Crystal; Space group; System; Method; V/N [Å3/atom]
Ti8Si2C3N; Cm; -; r2SCAN+rVV10; 12
B5P2Bi2Sb; R3m, #160; under biaxial strain of -1.2% in the (11-20) plane; DFT (r2SCAN); 16
Al3In4P6Sb; R3m, #160; -; r2SCAN+rVV10; 24
Ni8CoFe3; Cmmm, #65; under biaxial strain of +0.5% in the (001) plane; hybrid DFT (HSE06); 11
Te3As4; R-3m; -; r2SCAN+D3(BJ); 26
ordered Hg0.5Zn0.5S0.5Se0.5; R3m, #160; -; PET-MAD-S 1.6+D3(BJ) (machine-learned potential); 24
Al5RhTi2; C2/m, #12; -; DFT-PBEsol; 15
CuAg2AsTe4; I-4, #82; -; DFT (r2SCAN); 30